| Crystal | Case | Functional | Remark | Kinetic energy of the target slab 57.2 fs into the simulation [eV] | Kinetic energy of the target slab 98.5 fs into the simulation [eV] | Kinetic energy of the target slab 182.1 fs into the simulation [eV] | Kinetic energy of the target slab 260.1 fs into the simulation [eV] | Kinetic energy of the target slab 323.1 fs into the simulation [eV] | Kinetic energy of the target slab 383.1 fs into the simulation [eV] |
|---|---|---|---|---|---|---|---|---|---|
| p(2×2) asymmetric-dimer model of clean Si(100) | one impact of a neutral 25 eV Ar atom, normally incident on a substrate at 0 K, aimed 0.1 Å off the outermost silicon atom, along a line 0.10 Å from top-layer silicon and 1.82 Å from silicon 1.4 Å beneath the top, depths from the outermost substrate atom, negative on the vacuum side | r²SCAN molecular dynamics | one trajectory, not a mean | 13.94 | 8.45 | 6.38 | 5.85 | 5.52 | 6.38 |